adatom of F on free-standing puckered monolayer SnS by HSE06 (remark: such sites, shapes and spins missed their lab check) -> h_F above the outer atomic plane (q = 0) 1.84 Å, Bader partial charge on the F atom, cell charge 0 -0.75 e, total magnetic moment (spin only) in charge state -1 0.0 μ_B, nearest-neighbor F–Sn distance in charge state -1 2.00 Å, h_F above the outer atomic plane (q = -1) 2.18 Å, Bader partial charge on the F atom, cell charge -1 -0.80 e